vdW-DF-cx+SOC gives the (100) FeCo₈ surface (No. 139) (d_slab = 3.7 Å) (remark: doubtful: it includes the strain energy of another functional's geometry) a surface energy of 3.1 J/m².

DFT-PBEsol predicts that the (110) VMn₅Ga₄ surface (No. 123) (d_slab = 8.0 Å) (remark: doubtful) has a surface energy of 1.8 J/m².

DFT-PBEsol gives the (10-11) surface of PdAu2Zn2 (R-3m) (10.8 Å film) a surface energy of 1.4 J/m².

DFT-PBEsol gives the (112̄0) Cs₂LiCrBr₆ surface (No. 164) (d_slab = 11.2 Å) a surface energy of 0.2 J/m².